Calculated properties

baddeleyite-type HfO2, titanium–aluminum complex (Ti_Hf–Al_Hf), charge 0, spin 1/2, about C1 symmetry, nucleus: Hf with 7 O at 2.02 to 2.26 Å, 2.26 Å from the atom with the most spin | HSE06 (remark: a lower, rearranged state exists; the isotropic part lacks core polarization) | isotropic hyperfine coupling constant of ¹⁷⁷Hf: -16.8 MHz | ¹⁷⁷Hf anisotropic hyperfine parameter b (A∥ = a + 2b): -0.86 MHz